Simulation summary

N(ads) on Ru(0001) predosed with F to 7.9 atoms per nm², 1.02 nm² surface supercell by rev-vdW-DF2 -> q_Bader(ads) -0.77 e, work function shift upon adsorption 0.11 eV, highest harmonic wavenumber of the adsorbate 564 cm^-1
Rh(cyclo[C(CH2)CHCHCHCH])(chd) adsorbed on Rh(111), chd: 1,3-cyclohexadiene by rev-vdW-DF2 -> q_Bader(ads) -0.09 e, change in work function due to adsorption of one adsorbate per 1.57 nm² -1.20 eV, highest harmonic wavenumber of the adsorbate 3086 cm^-1
MeNH2 adsorbed on Si(100)-(2×1), with one Cl on each dimer atom, 0.85 intact molecules per nm² by r2SCAN+rVV10 -> total Bader charge summed over the adsorbate atoms, net of nuclear charge 0.04 e, shift in the local vacuum level above the surface upon adsorption -0.82 eV
Ga(iPr)3 adsorbed on bare Cu(111), 0.67 intact molecules per nm² by r2SCAN+rVV10 (remark: at best metastable, as a reacted form is lower in r2SCAN+rVV10) -> total Bader charge summed over the adsorbate atoms, net of nuclear charge -0.19 e, Δφ upon adsorption -0.44 eV
atomic H on CO-precovered Mo(110) (7.1 CO/nm²), 1.12 nm² surface supercell by rev-vdW-DF2 -> q_Bader(ads) -0.41 e, work function shift upon adsorption -0.06 eV, highest harmonic wavenumber of the adsorbate 1244 cm^-1
GeH4 adsorbed on α-cristobalite SiO2(101) with a mixed termination of 2.4 trimethylsiloxy and 2.4 OH nm⁻², 0.61 intact molecules per nm² by r2SCAN+rVV10 (remark: one of several forms of this termination) -> total Bader charge summed over the adsorbate atoms, net of nuclear charge 0.02 e, shift in the local vacuum level above the surface upon adsorption 0.06 eV
additional Cl adatom on Ir(111) already carrying 7.8 Cl atoms/nm², 1.03 nm² surface supercell by rev-vdW-DF2 (remark: the search may have missed a lower arrangement of the layer) -> q_Bader(ads) -0.31 e, work function shift upon adsorption 0.02 eV, highest harmonic wavenumber of the adsorbate 247 cm^-1